Simulation summary

aqueous conversion of [Ti(C4H3O6)(OH)3(H2O)]²⁻ (octahedral, singlet, ligand bound by 1 alcohol O and 1 carboxyl O, protonated at alcohol O) to [Ti(C4H3O6)(OH)3]²⁻ (octahedral, singlet, ligand bound by 1 alcohol O and 2 carboxyl O, protonated at alcohol O), balanced by liquid water; ligand, in any protonation state: L-tartrate
functional: ωB97M-V/SMD//B3LYP-D4 with 12 explicit outer waters and a learned potential's vibrations
remark: not checked against measurements; unsure by about 10 kJ/mol
standard Gibbs energy change at 25 °C: 6.0 kJ/mol

aqueous conversion of [As(H2PO4)(OH)2] (trigonal pyramidal, singlet, ligand bound by 1 phosphoryl O, protonated at phosphoryl O ×2) to [As(H2PO4)(OH)2(H2O)] (seesaw, singlet, ligand bound by 1 phosphoryl O, protonated at phosphoryl O ×2), balanced by liquid water; ligand, in any protonation state: phosphate
functional: PBE0-D3(BJ)/SMD//B3LYP-D4 with no outer waters
remark: not checked against measurements
standard Gibbs energy change at 25 °C: 15.5 kJ/mol

the aqueous conversion of [Ba(C2H4NO2)(H2O)8]⁺ (tricapped trigonal prismatic, singlet, ligand bound by 1 carboxyl O) to [Ba(C2H4NO2)(H2O)7]⁺ (dodecahedral, singlet, ligand bound by 1 carboxyl O), balanced by liquid water; ligand, in any protonation state: glycinate
functional: ωB97M-V/SMD//B3LYP-D4 with 12 explicit outer waters and a learned potential's vibrations
remark: not checked against measurements; unsure by about 10 kJ/mol
standard Gibbs energy change at 25 °C: 13.0 kJ/mol

aqueous conversion of [Cu(NH3)(H2O)2]⁺ (distorted T-shaped, singlet) to [Cu(NH3)(H2O)]⁺ (linear, singlet), balanced by liquid water
functional: ωB97M-V/SMD//B3LYP-D4 with no outer waters
remark: not checked against measurements
standard Gibbs energy change at 25 °C: -2.7 kJ/mol

aqueous conversion of [CaCl(OH)(H2O)5] (distorted pentagonal bipyramidal, singlet) to [CaCl(OH)(H2O)4] (octahedral, singlet), balanced by liquid water
functional: r2SCAN-D4/SMD//B3LYP-D4 with no outer waters
remark: not checked against measurements
standard Gibbs energy change at 25 °C: -2.7 kJ/mol

the aqueous conversion of [Cu(HSO4)(H2O)5]⁺ (octahedral, doublet, ligand bound by 1 sulfuryl O, protonated at sulfuryl O) to [Cu(HSO4)(H2O)4]⁺ (square pyramidal, doublet, ligand bound by 1 sulfuryl O, protonated at sulfuryl O), balanced by liquid water; ligand, in any protonation state: sulfate
functional: LC-ωPBE-D3(BJ)/SMD//B3LYP-D4 with no outer waters
remark: not checked against measurements
standard Gibbs energy change at 25 °C: 5.1 kJ/mol

aqueous conversion of [Ni(HO2)3(H2O)3]⁻ (octahedral, triplet, ligand bound by 3 O, protonated at O ×3) to [Ni(HO2)2(H2O2)(OH)(H2O)2]⁻ (octahedral, triplet, ligand bound by 2 O and 1 OH, protonated at O ×3 and coordinated O), balanced by liquid water; ligand, in any protonation state: peroxide
functional: PBE0-D3(BJ)/SMD//B3LYP-D4 with no outer waters
remark: not checked against measurements
standard Gibbs energy change at 25 °C: 1.1 kJ/mol

aqueous conversion of [Ce(NH3)(H2O)8]⁴⁺ (tricapped trigonal prismatic, singlet) to [Ce(NH3)(H2O)7]⁴⁺ (square antiprismatic, singlet), balanced by liquid water
functional: ωB97M-V/SMD//B3LYP-D4 with no outer waters
remark: not checked against measurements
standard Gibbs energy change at 25 °C: 5.6 kJ/mol

aqueous conversion of [Pb(NO3)(OH)(H2O)2] (roughly square pyramidal, singlet, ligand bound by 2 O) to [Pb(NO3)(OH)] (trigonal pyramidal, singlet, ligand bound by 2 O), balanced by liquid water; ligand, in any protonation state: nitrate
functional: LC-ωPBE-D3(BJ)/SMD//B3LYP-D4 with no outer waters
remark: not checked against measurements
standard Gibbs energy change at 25 °C: -5.8 kJ/mol

aqueous conversion of [In(C4H13N3)(H2O)3]³⁺ (distorted octahedral, singlet, ligand bound by 3 amine N) to [In(C4H13N3)(H2O)4]³⁺ (capped trigonal prismatic, singlet, ligand bound by 3 amine N), balanced by liquid water; ligand, in any protonation state: diethylenetriamine
functional: PBE0-D3(BJ)/SMD//B3LYP-D4 with no outer waters
remark: not checked against measurements
standard Gibbs energy change at 25 °C: 19.8 kJ/mol

aqueous conversion of [La(C3H2O4)(H2O)8]⁺ (capped square antiprismatic, singlet, ligand bound by 1 carboxyl O) to [La(C3H2O4)(H2O)7]⁺ (square antiprismatic, singlet, ligand bound by 1 carboxyl O), balanced by liquid water; ligand, in any protonation state: malonate
functional: PBE0-D3(BJ)/SMD//B3LYP-D4 with no outer waters
remark: not checked against measurements
standard Gibbs energy change at 25 °C: -8.8 kJ/mol

aqueous conversion of [Ag(H2O)5]⁺ (trigonal bipyramidal, singlet) to [Ag(H2O)4]⁺ (tetrahedral, singlet), balanced by liquid water
functional: PBE0-D3(BJ)/SMD//B3LYP-D4 with no outer waters
remark: not checked against measurements; a structure keeps a stray imaginary mode
standard Gibbs energy change at 25 °C: -3.1 kJ/mol